| crystal | symmetry | method | bulk modulus [GPa] |
|---|---|---|---|
| Al4PN3 | P-43m | GGA-PBE | 143 |
| TiSiO4 | Pmn21 | SevenNet-0 (machine-learned potential) | 244 |